First-principles data

| Formula | Space group | Functional | BR (300 K, r2SCAN) [GPa] |
|---|---|---|---|
| ErMgGa | P-62m | r2SCAN, Reuss's bound at 300 K | 64.1 |
| YRu2B2 | Fddd | r2SCAN, Reuss's bound at 300 K | 184.4 |
| KTeOF3 | P42/n | r2SCAN, Reuss's bound at 300 K | 20.6 |
| DyPt3Ga2 | P63/mmc | r2SCAN, Reuss's bound at 300 K | 145.2 |
| LaRhSi3 | I4mm | r2SCAN, Reuss's bound at 300 K | 116.9 |
| La4Si3 | I-43d | r2SCAN, Reuss's bound at 300 K | 50.2 |
| DyGa2 | P6/mmm | r2SCAN, Reuss's bound at 300 K | 77.5 |
| Na2Sr2PbO5 | P-1 | r2SCAN, Reuss's bound at 300 K | 66 |
| BaBiO2I | Cmcm | r2SCAN, Reuss's bound at 300 K | 31 |
| LiSn3 | F-43m | r2SCAN, Reuss's bound at 300 K | 35.2 |
| langbeinite (K2Mg2(SO4)3) | - | r2SCAN, Reuss's bound at 300 K | 56.1 |
| CsKMg2F6 | Fm-3m | r2SCAN, Reuss's bound at 300 K | 68.6 |
| Ba2LaSbO6 | R-3 | r2SCAN, Reuss's bound at 300 K | 123 |
| K2Sr2ThO5 | C2/m | r2SCAN, Reuss's bound at 300 K | 68.3 |
| BaB2C6 | Fmm2 | r2SCAN, Reuss's bound at 300 K | 92.4 |
| Pt2AlTaO8 | Imm2 | r2SCAN, Reuss's bound at 300 K | 237.7 |